compound & symmetry & theory & remark & result \\
\hline
HfS4Sc2 & C2/m & r²SCAN & - & ω_p,mid/ω_p,max (principal values) 0.99; flat-surface absorptance averaged over the solar spectrum 54 %; light transmittance τ_v of a layer of thickness 200 nm under daylight illumination 5 %; localized surface plasmon resonance quality factor −ε_1/ε_2 at 555 nm 0.00; optical reflectance for 555 nm light 15 %; reflectance contrast between polarisations at 555 nm 17 points \\
MnSe & P63mc & Boltzmann equation in r²SCAN & without scattering by spins & κ_L,max/κ_L,min (r2SCAN, 300 K) 1.2; r2SCAN phonon thermal conductivity κ_ph in the direction of poorest heat conduction at 300 K 8.87 W m⁻¹ K⁻¹; average lattice thermal conductivity at 300 K from the Boltzmann transport equation with r2SCAN 9.34 W m⁻¹ K⁻¹ \\